Computed values

Formula  Case  Theory  Bader charge of the reacting Ru atom at the transition state [e]  Bader charge of the reacting C atom at the transition state [e]  Bader charge of the reacting H atom at the transition state [e]
clean Ru(0001) surface  reaction Ru(EtCp)2 → C14H17Ru* + H* (by C-H scission; Ru(EtCp)2 = bis(ethylcyclopentadienyl)ruthenium) at a full inhibitor layer of (3-aminopropyl)triethoxysilane (bound by APTES → SiC9H22NO3* + ½ H2; 1.3 per nm²), less one molecule per cell,, cell footprint 1.57 nm²  r²SCAN+rVV10  0.10  -0.27  -0.03